- BiSb₅Se₃Te₆ (Cm), free-standing 2D crystal, 1-layer: DFT (LDA) calculated band gap 0.69 eV
- Co₅NiP₃ (Amm2): DFT-PBE density 7.660 g cm⁻³, average nearest-neighbor distance 2.205 Å, unit-cell edge length a 3.394 Å, unit-cell edge length b 9.973 Å, cell parameter along the c axis 5.716 Å, mean separation ⟨d⟩ between nickel and its 4 closest neighbors 2.233 Å
- ordered Ba₀.₂₅Sr₀.₇₅F₂ (Pm-3m), neutral Hᵢ, cell size N_atoms = 24: WC calculated maximum bandgap in the neighbourhood of the Fermi energy 3.354 eV, calculated E_LUMO − E_HOMO 3.354 eV
- ScAl3O6 (P-3m1), Sn substituting for Al (6-fold site), 16.7% Sn: revPBE calculated maximum bandgap in the neighbourhood of the Fermi energy 1.748 eV, calculated E_LUMO − E_HOMO 0.000 eV
- MoW₂C₃ (R32): DFT-r2SCAN (remark: doubtful: it includes the strain energy of another functional's geometry) ΔHf -0.21 eV atom⁻¹
- WNbS2Se2 (P3m1), P substituting for S (next to 3 W), 1 in 8: PET-OMat-S (machine-learned potential) (remark: doubtful: it includes the strain energy of another functional's geometry) substitutional energy 1.29 eV
- Cu3Al5 (Pm), Ag substituting for Cu (next to 9 Al and 3 Cu), 8.33% Ag: DFT-PBE N(E) within ~0.4 eV of EF 0.326 states/eV per atom
- Sb₂Te₃ (antimony telluride) (Pnma), neutral V_Sb (6-fold site), 40-atom simulation cell, Sb-rich chemical potentials: PBE+D3(BJ) formation enthalpy 1.56 eV
- Cd2HgSTe2 (Imm2): PET-MAD-S 1.6+D3(BJ) (machine-learned potential) ΔHf -0.46 eV atom⁻¹
- Co₂PtPdSi₂ (P-4m2), Au_Pd, 1/4 substitution: DFT-PBE N(E) within ~0.4 eV of EF 0.470 states/eV per atom
- HfNbN₂ (P3m1), neutral V_N, vs. pure elements, 36 atoms/cell: DFT-PBE (remark: doubtful: it includes the strain energy of another functional's geometry) formation enthalpy 2.85 eV
- LuIn3 (Pm-3m), (111) surface, 7.8 Å film: DFT-r2SCAN (remark: doubtful) N(E) within ~0.2 eV of EF 0.522 states/eV per atom